First-principles data

Within RPBE + harmonic transition-state theory on rescaled r2SCAN geometries and vibrations, interstitial I (I_i) diffusion in HfN (hafnium mononitride) in Fm-3m, No. 225 (resting configuration: I substitutes for N and expels it, in I2 gas at 1 bar, ideal dilute solution without compound formation) (remark: not checked against measurements; the lowest interstitial has a host atom off its site, which may take a high barrier to reach; the small cell strains the interstitial, raising its energy; the small cell strains the saddle, raising its energy; a lower path may have been missed; reaching this path from the most stable site may cost more) is found to have a log₁₀ of the permeability Φ (atoms m⁻¹ s⁻¹) at 100 °C of -210.6, a log₁₀ of the permeability Φ (atoms m⁻¹ s⁻¹) at 400 °C of -108.9 and a log₁₀ of the permeability Φ (atoms m⁻¹ s⁻¹) at 800 °C of -61.6.

Within HSE06 (partly with r2SCAN force constants) + T-matrix and Boltzmann transport, the Al_C defect in 4H-silicon carbide (4H polytype, Al on the hexagonal C site and relaxed off it, resembling an interstitial next to a vacancy, q = +3, 2 unpaired electrons, carrier scattering excluded, averaged over directions) (remark: the same calculation in r2SCAN missed its lab check on dopants that give free carriers; the defect's scattering is probably a little low; leaves out scattering by the defect's spin or reorientation; from a small supercell, whose images affect the defect strongly) is found to have a critical defect concentration for a 10% drop in κL at 300 K of 1.7e+18 cm^-3 and a critical defect concentration for a 50% drop in κL at 300 K of 3.5e+19 cm^-3.

The N_i defect in Zn3MgSe4 in P-43m, No. 215 (alloy with ordered site occupancies, growth conditions best suited to forming the defect, μ_N − μ_N(elemental) = -1.03 eV) was studied in r2SCAN with HSE06 band edges (remark: a lower state may be missing; not checked against measurements), where its formation energy with the Fermi level at midgap equals 4.37 eV.

Within optB88-vdW//rev-vdW-DF2, the reaction NiCl2* + SiCl3* → NiCl* + SiCl4* on Ni/Si-terminated NiSi(010) (axes b < a < c) (remark: the same calculation in rev-vdW-DF2 missed its lab check; the top lies below the separated reactants or products) is found to have a barrier height from the separately adsorbed reactants of 0.46 eV.

Within optB88-vdW//rev-vdW-DF2, adsorbed CH2CH2OH on Mo(110) (cyclopentadienyl precoverage 2.3 nm⁻²) (lateral cell area: 1.75 nm²) (remark: the same calculation in rev-vdW-DF2 missed its lab check on clean surfaces) is found to have a ΔEf (vs. CH4(g), H2O(g), H2(g)) of 1.21 eV.

Within r2SCAN with HSE06 band edges, the Rh_Y defect in Al3YN4 in Cm, No. 8 (ordered alloy) (remark: less sure for a partly filled d or f shell; a charge may not be stable; an unsure finite-size correction; the carriers may be the host's own; the host's gap may be too narrow) is found to have a transition level ε(3+/2+) measured from the VBM of 0.12 eV and a transition level ε(3+/2+) measured down from the CBM of 3.59 eV.

Within DD-r2SCAN, the O_i defect in cubic yttria (total spin moment of 0 μB in the 0 charge state and 1 μB in the -1 charge state, with a metastable structure in the 0 charge state) (remark: a lower electronic state was found; one charge is never the lowest (negative U); such values missed their lab check) is found to have an E_rel (q = 0, from the q = -1 geometry) of 3.22 eV.

Within rev-vdW-DF2, a single Ge adatom on uncoated TiC(100) (remark: not checked against measurements) is found to have an adsorption energy referenced to the isolated gas-phase atom (negative if bound) of -3.445 eV.

the transition state for the gas-phase protolysis reaction ReCl5 + N2H4 → Re(NH2NH)Cl4 + HCl (reaction in the triplet state) was studied in ωB97X-D3(BJ), where its Re-Cl distance (breaking bond) equals 2.57 angstrom, its breaking-bond Re-Cl MBO equals 0.53, its H-N distance (breaking bond) equals 1.31 angstrom, its breaking-bond H-N MBO equals 0.34, its incipient Re–N bond distance equals 2.07 angstrom and its MBO of the forming Re–N bond equals 1.37.

The Si_Hf defect in zircon-type hafnium orthosilicate (total magnetic moment 2 μB for q = +2 and 1 μB for q = +1) was studied in r²SCAN (remark: the same atoms are lower as another defect; one charge would lose its carrier to a band; from an extrapolated curve; such values missed their lab check), where its E_rel (q = +2, from the q = +1 geometry) equals 0.44 eV and its Huang–Rhys factor in charge state +2, starting from the geometry of charge state +1 equals 12.

Interstitial Pd (Pd_i) diffusion in Ni3Si (trinickel silicide) in Pm-3m, No. 221 was studied in PBEsol on r2SCAN geometries (remark: not checked against measurements), where its migration energy for three-dimensional diffusion equals 1.47 eV and its transition-state solution energy of Pd, highest saddle, vs. elemental bulk Pd equals 5.28 eV.

Within HSE06-D3(BJ)//r2SCAN+rVV10, the reaction Si-O-H* + SiH3(NiPr2) → Si-O-SiH3* + HNiPr2 (next cycle's ligand exchange; following O-H* + SiCl4 → O-SiCl3* + HCl and then O-SiCl3* + H2O → O-SiCl2(OH)* + HCl and then O-SiCl2(OH)* + H2O → O-SiCl(OH)2* + HCl and then O-SiCl(OH)2* + H2O → O-Si(OH)3* + HCl; the grafted Si is bonded to one O of the surface) on hydroxylated α-cristobalite SiO2(101) (single silanols, 4.9 OH/nm²) (lateral cell size 1.63 nm²) is found to have a calculated energy gap of the unreacted thin slab including surface states of 7.65 eV, a highest occupied level of the slab relative to the vacuum level before the reaction of -8.90 eV, a lowest unoccupied energy level of the starting slab with respect to vacuum of -1.25 eV, a calculated band gap of the thin slab after the reaction step (surface states included, any gas-phase product removed) of 7.20 eV, an ε_HOMO of the product slab relative to the vacuum level after removal of any volatile product of -8.69 eV and a vacuum-referenced LUMO level of the slab after the step and desorption of any gaseous product of -1.50 eV.